Computed values

Calculations on La3Mg3HfTaO12 [No. 1] with DFT (r2SCAN) yield a magnetic moment of 0.0 μB per atom.
With DFT (r2SCAN), we obtain for FeNi2Cu [P4/mmm] a magnetic moment of 1.1 μB per atom.